With Boltzmann equation in r2SCAN+rVV10, we obtain for AgAuGa2Te4 in Pc (temperature: 300) a mean fractional phonon linewidth at room temperature from r²SCAN Boltzmann transport calculations of 8.69 %.

With Boltzmann equation in r2SCAN+rVV10, we obtain for Hf(TeO3)2 in #205 (temperature: 300) a mean fractional phonon linewidth at room temperature from r²SCAN Boltzmann transport calculations of 29.10 %.

With Boltzmann equation in r2SCAN, we obtain for LaY(BF4)6 in R-3 (temperature: 300) a mean fractional phonon linewidth at room temperature from r²SCAN Boltzmann transport calculations of 33.26 %.

Calculations on CrSiS3 in #148 (temperature: 300) with Boltzmann equation in r2SCAN+rVV10 yield a mean fractional phonon linewidth at room temperature from r²SCAN Boltzmann transport calculations of 0.39 % and a fractional contribution of intermode tunnelling to κph at room temperature from the phonon Boltzmann equation in r2SCAN of 0.49 %.

Calculations on Ac2Si2O7 in #14 (temperature: 300) with Boltzmann equation in r2SCAN yield a mean fractional phonon linewidth at room temperature from r²SCAN Boltzmann transport calculations of 1.70 % and a fractional contribution of intermode tunnelling to κph at room temperature from the phonon Boltzmann equation in r2SCAN of 9.91 %.

With Boltzmann equation in r2SCAN, we obtain for KBeCl2F in #62 (temperature: 300) a mean fractional phonon linewidth at room temperature from r²SCAN Boltzmann transport calculations of 8.92 %.

With Boltzmann equation in r2SCAN, we obtain for MgCo2O4 in #91 (temperature: 300) a mean fractional phonon linewidth at room temperature from r²SCAN Boltzmann transport calculations of 0.59 % and a fractional contribution of intermode tunnelling to κph at room temperature from the phonon Boltzmann equation in r2SCAN of 1.61 %.

Calculations on CsZnAuTe2 in #67 (temperature: 300) with Boltzmann equation in r2SCAN yield a mean fractional phonon linewidth at room temperature from r²SCAN Boltzmann transport calculations of 9.35 %.

With Boltzmann equation in r2SCAN, we obtain for beta-CuAlO2 a mean fractional phonon linewidth at room temperature from r²SCAN Boltzmann transport calculations of 11.20 %.

Calculations on GeSiB23As23 in #156 (temperature: 300) with Boltzmann equation in r2SCAN+rVV10 yield a mean fractional phonon linewidth at room temperature from r²SCAN Boltzmann transport calculations of 0.04 %.

Calculations on MnSiN2 in #122 (temperature: 300) with Boltzmann equation in r2SCAN yield a mean fractional phonon linewidth at room temperature from r²SCAN Boltzmann transport calculations of 0.51 % and a fractional contribution of intermode tunnelling to κph at room temperature from the phonon Boltzmann equation in r2SCAN of 0.34 %.

With Boltzmann equation in r2SCAN, we obtain for Be2MoO4 in Pnma (temperature: 300) a mean fractional phonon linewidth at room temperature from r²SCAN Boltzmann transport calculations of 2.86 % and a fractional contribution of intermode tunnelling to κph at room temperature from the phonon Boltzmann equation in r2SCAN of 9.18 %.